{"compound": "bare Mo(110)", "system": "surface Mo atom (bonded to H and 10 Mo, and to Al of the adsorbate; level with the adsorbate-free surface's top heavy atom) beside intact adsorbed AlHMe2, coverage 0.89 per nm²", "method": "r²SCAN on r²SCAN+rVV10 geometries", "remark": "partly dissociated, with a bond stretched by over 18%; at best metastable, as a reacted form is lower", "Bader atomic charge q(Mo) in the electronic ground state [e]": 0.09, "QTAIM charge of Mo in the presence of the core hole, including the hole's charge [e]": -0.42}